Simulation summary

When tetragonal PbSnF4 is calculated with HSE06, the calculated minimum direct band gap is 4.38 eV, the calculated SOC-corrected band gap is 4.13 eV and the calculated minimum direct band gap with spin-orbit coupling is 4.24 eV. As measured, PbSnF4 (fluorite, Fm-3m) has a band gap of 3.5 eV (quenched to room temperature).
We ran HSE06 on FrMnSe2 (space group C2/c) and found that its calculated minimum direct band gap is 1.15 eV and its calculated SOC-corrected band gap is 1.13 eV.
When C35H33NO4S (space group P1) is calculated with HSE06, the calculated minimum direct band gap is 3.94 eV and the calculated SOC-corrected band gap is 3.89 eV.
We ran r²SCAN on Na2AuH5 (space group I4mm) and found that its calculated minimum direct band gap is 2.15 eV and its calculated SOC-corrected band gap is 1.20 eV.
We ran r2SCAN+rVV10 on GdZnInSe3 (space group Cmcm) and found that its calculated minimum direct band gap is 1.79 eV.
We ran HSE06 on ordered Na1.5Li0.5MnO3 (space group C2/m) and found that its calculated minimum direct band gap is 3.79 eV.
We ran HSE06 on KIn2UBr8 (space group P2/m) and found that its calculated minimum direct band gap is 0.38 eV.
We ran r2SCAN+rVV10 on CuAl5Te8 (space group F-43m) and found that its calculated minimum direct band gap is 0.74 eV and its calculated SOC-corrected band gap is 0.40 eV.
We ran HSE06 on SrAgSeBr (space group R-3m) and found that its calculated minimum direct band gap is 2.49 eV and its calculated SOC-corrected band gap is 2.40 eV.
When Na2Np2VS6 (space group C2/m) is calculated with HSE06, the calculated minimum direct band gap is 1.48 eV.
When Na2WTe4O12 (space group C2/c) is calculated with HSE06, the calculated minimum direct band gap is 4.26 eV, the calculated SOC-corrected band gap is 4.18 eV and the calculated minimum direct band gap with spin-orbit coupling is 4.20 eV.
When C11H13N3O9Zn (space group P-1) is calculated with HSE06, the calculated minimum direct band gap is 4.74 eV and the calculated SOC-corrected band gap is 4.63 eV.
When Rb3Nb(O2)4 (space group I-42m) is calculated with HSE06, the calculated minimum direct band gap is 4.81 eV and the calculated SOC-corrected band gap is 4.65 eV.
When Ti8O13 (space group R-3) is calculated with HSE06, the calculated minimum direct band gap is 1.84 eV.
We ran HSE06 on ordered K0.5Na0.5HgBr3 (space group R-3) and found that its calculated minimum direct band gap is 3.56 eV, its calculated SOC-corrected band gap is 3.45 eV and its calculated minimum direct band gap with spin-orbit coupling is 3.45 eV.
When Zn(OH)F (space group Pnma) is calculated with HSE06, the calculated minimum direct band gap is 4.82 eV and the calculated SOC-corrected band gap is 4.82 eV. When Zn(OH)F (Pna21) is measured, the optical gap is 3.6 eV (298 K, direct transition assumed, UV-Vis Tauc plot).
We ran HSE06 on KI2 (space group I4/mmm) and found that its calculated minimum direct band gap is 2.09 eV, its calculated SOC-corrected band gap is 1.88 eV and its calculated minimum direct band gap with spin-orbit coupling is 1.92 eV.
We ran HSE06 on LiAcI4 (space group C2/m) and found that its calculated minimum direct band gap is 3.49 eV, its calculated SOC-corrected band gap is 3.09 eV and its calculated minimum direct band gap with spin-orbit coupling is 3.27 eV.
We ran HSE06 on LuCoO2 (space group R-3m) and found that its calculated minimum direct band gap is 1.96 eV.
We ran r²SCAN on Gd(TeO3)Br (space group Pnma) and found that its calculated minimum direct band gap is 4.17 eV and its calculated SOC-corrected band gap is 4.05 eV.
When HfMoO4 (space group I4_1/amd) is calculated with HSE06, the calculated minimum direct band gap is 3.66 eV.
We ran HSE06 on orthorhombic In2W3O12 and found that its calculated minimum direct band gap is 6.18 eV, its calculated SOC-corrected band gap is 6.12 eV and its calculated minimum direct band gap with spin-orbit coupling is 6.15 eV.
When La2BiH3 (space group C2/m) is calculated with HSE06, the calculated minimum direct band gap is 1.09 eV, the calculated SOC-corrected band gap is 0.60 eV and the calculated minimum direct band gap with spin-orbit coupling is 0.78 eV.
We ran r2SCAN+U on Zn2MnO3 (space group Cc) and found that its calculated minimum direct band gap is 0.84 eV.